According to DFT-r2SCAN, tetragonal Hg2RbF6 (space group P4/m, no. 83) has a mass per unit volume of 5.75 g cm⁻³, an atomisation energy per atom of 2.56 eV/atom and an electronic DOS g(EF) of 0.336 per eV per atom.
According to r2SCAN+rVV10, rhombohedral Ru2Cs3I9 (space group R3m, no. 160) has a theoretical band gap of 0.5 eV.
According to r2SCAN+rVV10, triclinic Ni2NaTeO6 (space group P1, no. 1) has a site magnetic moment (max.) of 1.56 Bohr magnetons, a saturation magnetization of 0.00 T and an energy of the lowest non-ferromagnetic order relative to the ferromagnetic state of -30 meV per magnetic atom.
At the DFT-r2SCAN level, cubic GaMn3N (space group Pm-3m, no. 221) shows a magnetization M of 0.7 Bohr magnetons per atom.
According to DFT-r2SCAN, orthorhombic Cu3LaBa2O7 has a heat of formation of -2.0 eV/atom.
According to DFT-PBE, LuCrO3 (space group Pnma) has a magnetization M of 0.0 Bohr magnetons per atom.
According to r2SCAN+rVV10, full-Heusler SnMnNi2 has a G-modulus of 48 GPa and an elastic modulus of 131 GPa.
According to r2SCAN+U, hexagonal VKBr3 (space group P63/mmc, no. 194) has a mass per unit volume of 3.65 g cm⁻³ and a ΔE vs. competing phases of 10 meV/atom.
At the r2SCAN+rVV10 level, tetragonal ThCu2N2 (space group I41/amd, no. 141) (spin polarization neglected) shows a heat of formation of -0.7 eV/atom.
At the DFT-HSE06 level, monoclinic AuBa2I5 (space group C2/m, no. 12) shows a theoretical band gap of 4.1 eV.
At the r2SCAN+D4 level, triclinic (C4H4N2)(C2Cl2) (space group P-1, no. 2) shows a theoretical band gap of 3.3 eV.
At the DFT-HSE06 level, orthorhombic In4As2Se3 (space group Imm2, no. 44) shows a theoretical band gap of 0.9 eV.